Calculated properties

N (space group P42/mnm) by r2SCAN+D3(BJ) -> conduction-band effective mass 1.20 mₑ
Mg₂Cu₄SiGeS₆Se₂ (space group #8) by LAK -> conduction-band effective mass 0.35 mₑ
Nb₂MoO₈ (space group #35), at 2.5 gigapascals by DFT (PBEsol) -> conduction-band effective mass 1.19 mₑ
C28H24N2O4S4 (space group P-1), at 2 GPa by r2SCAN+rVV10 (remark: doubtful: the cell isn't fully relaxed) -> conduction-band effective mass 1.65 mₑ
C4Cl3CoO4Si (space group R3), -1.5% uniaxial strain along [11-20] by rVV10 -> conduction-band effective mass 3.50 mₑ
AgInSe₂ (space group #84), -1% strain applied along the [100] axis by DFT (r2SCAN) -> conduction-band effective mass 0.41 mₑ
Na₃Ag₃As₂ (space group #166) by AM05 -> conduction-band effective mass 0.14 mₑ
dimorphite (As₄S₃) (space group #62), at 2 gigapascals by r2SCAN+D3(BJ) -> conduction-band effective mass 0.91 mₑ
LaSH (space group #187), at 12 gigapascals by PBEsol+D3(BJ) -> conduction-band effective mass 0.33 mₑ
orthorhombic ZnGeN₂, +2% strain applied along the [001] axis by DFT (r2SCAN) -> conduction-band effective mass 0.19 mₑ
Ba2Bi2O5 (space group Ima2) by mTASK -> conduction-band effective mass 0.78 mₑ
MgAl2O4 (space group R3m), -1.2% uniaxial strain along [11-20] by DFT (r2SCAN) -> conduction-band effective mass 0.43 mₑ
CS₂ (space group #60), at 0.5 gigapascals by r2SCAN+D3(BJ) (remark: doubtful) -> conduction-band effective mass 1.24 mₑ
MgTiIrAl (space group #216) by DFT (r2SCAN) -> conduction-band effective mass 0.86 mₑ
CH₄N₂Se (space group #26) by EV93 -> conduction-band effective mass 2.60 mₑ
CdHfN2 (space group P3m1) by vdW-DF-C09 -> conduction-band effective mass 0.20 mₑ
Ga₂Al₅Sb₇ (space group #160), +2% (0001) biaxial strain, out-of-plane dimension fixed by DFT (r2SCAN) -> conduction-band effective mass 0.10 mₑ
La2AlInO6 (space group R-3) by DFT (PBEsol) -> conduction-band effective mass 0.69 mₑ
Ag₄CuCl₅ (space group #160) by DFT (r2SCAN) (remark: doubtful: it relaxed to a cell whose proportions differ from the given one's by over 8%) -> conduction-band effective mass 0.30 mₑ
MnS (space group #136), at 5 gigapascals by DFT (r2SCAN) -> conduction-band effective mass 1.53 mₑ
Ba₂AuO₂I (space group #166) by DFT (PBEsol) -> conduction-band effective mass 0.59 mₑ
CB₄Cl₆O (space group #160), at 1.5 gigapascals by BEEF-vdW -> conduction-band effective mass 3.28 mₑ
BaLa₂MgS₅ (space group #140), -2% strain applied along the [110] axis by DFT (PBEsol) -> conduction-band effective mass 0.46 mₑ
Ne (space group #225) by LDA+SOC (remark: doubtful: the result may owe much to the strain of another method's geometry) -> conduction-band effective mass 0.77 mₑ [measured: Ne (solid, Fm-3m): electron mass 0.5 m_e (from Wannier series of Xe impurity, impurity exciton spectra)]
MgCu2SiS4 (space group Pmn21), -1% biaxial strain in the (001) plane by DFT (PBEsol) -> conduction-band effective mass 0.23 mₑ
Hf₂ZrSnS₈ (space group #1) by r2SCAN+D3(BJ) (remark: doubtful) -> conduction-band effective mass 0.54 mₑ
MgZn₄SSe₄ (space group #119), with the lattice vectors of CdZn₄SSe₄ by GAM -> conduction-band effective mass 0.13 mₑ
CI₃F₃Si (space group #12) by rVV10 -> conduction-band effective mass 1.03 mₑ
Rb₂FeSe₂ (space group #72) by HISS (remark: doubtful: it relaxed to a cell whose proportions differ from the given one's by over 8%) -> conduction-band effective mass 0.32 mₑ
B₂S₂O₉ (space group #5), +0.5% (001) biaxial strain by r2SCAN+D3(BJ) -> conduction-band effective mass 0.64 mₑ
NaScAg₂Cl₆ (space group #146), at 6 gigapascals by DFT (PBEsol) (remark: doubtful) -> conduction-band effective mass 2.45 mₑ
CCl₂Se₄ (space group #33) by rVV10 -> conduction-band effective mass 0.54 mₑ